r2SCAN+U predicts that PbCuO2Cl (space group #63) has a mean Bader effective charge Q_B of Pb of 1.47 e, a mean Bader effective charge Q_B of Cu of 1.25 e, a mean Bader effective charge Q_B of O of -1.00 e and a mean Bader effective charge Q_B of Cl of -0.71 e. r2SCAN+U predicts that MgMnF6 (space group #148) has a valence band edge splitting ΔE_v between spin channels of 0.46 eV and an opposite-spin conduction band edge above the CBM of 0.79 eV. DFT (r2SCAN) predicts that Ho4CoCd (space group #216) has a σ_abs/V for a small spherical nanoparticle in water at λ = 400–700 nm of 15 μm²/μm³ and a σ_abs/V for a small spherical nanoparticle in water at λ = 700–1350 nm of 5.1 μm²/μm³. DFT (r2SCAN) predicts that SrLaAg2Ge2 (space group #164) has a ρλ figure of merit along the worst transport axis of 130 ×10⁻¹⁶ Ω m².